Calculated properties

Al$_2$Rh$_2$Sr [P4/nmm, #129]
functional: DFT (r2SCAN)
Fermi-level density of states: 0.42 per eV per atom

Ir$_2$Ni$_3$B$_2$ [C2/m, #12]
functional: DFT (r2SCAN)
spectral extent of optical hyperbolicity: 0.00 eV
mean imaginary part of the interband dielectric function from 800 to 2500 nm: 53

BaCa2(AsO4)2 [R-3]
functional: DFT (r2SCAN)
Pugh's ratio B/G: 2.35
P-wave velocity V$_P$: 5.43 km/s
transverse sound velocity: 2.83 km/s
Debye velocity: 3.17 km/s
Debye temperature: 396 K
minimum phonon thermal conductivity: 1.1 W m⁻¹ K⁻¹

FeTi6S12 [C2/m]
functional: DFT (r2SCAN)
net spin moment: 0.13 μB per atom